| crystal | symmetry | system | method | theoretical Eg [eV] | observed |
|---|---|---|---|---|---|
| Sc₄Au₃Ge | R3̄m | (101̄0) facet, 5.5 Å film | r²SCAN+SOC | 0.00 | - |
| ordered ZrTe₀.₅Se₁.₅ | Cm | - | r2SCAN meta-GGA | 0.00 | - |
| RbGaP | C2/m | (010) facet, 7.9 Å film | DFT (PBEsol) | 0.68 | - |
| WMn2Si | Cmmm | - | HSEsol | 0.00 | - |
| PrSF | P4/nmm | (100) facet, 5.8 Å film | HSE06 hybrid DFT | 2.55 | bulk PrSF (tetragonal, PbFCl type, P4/nmm): optical gap 2.6 eV (diffuse reflectance) |
| HfZr₃Sb₂P₂ | P3m1 | - | HSEsol | 0.00 | - |
| RbAuS2 | Cmcm | - | HSE06 hybrid DFT | 2.06 | - |
| Zn₂Cd₃STe₄ | Cm | - | GW (G0W0 from PBEsol) | 1.27 | - |
| Cs5AuBr4 | I4/mmm | (100) surface, 10.2 Å film | HSE06 hybrid DFT | 3.22 | - |
| Sr₂Ag₆Sn | - | (101̄0)-oriented film, about 10 Å thick (on the ordered crystal's own axes), with Cu for the outermost Ag | HSE06 hybrid DFT | 0.00 | - |
| Zr₅RuFe₄ | P4/mmm | (110) facet, 4.5 Å film | PBEsol+DMFT | 0.00 | - |
| tetragonal KN₃ | I4/mcm | - | HSEsol | 5.51 | - |
| MnNi₄Ge | C2/m | (100) facet, 11.2 Å film | HSEsol | 0.00 | - |
| TiTaCr | Imma | - | HSE06 hybrid DFT | 0.00 | - |
| Ta₃Mo₄ | R3̄m | (0001) facet, 13.0 Å film | HSE06 hybrid DFT | 0.00 | - |
| LaAlSiO₅ | C2/c | - | RS-DDH | 7.77 | - |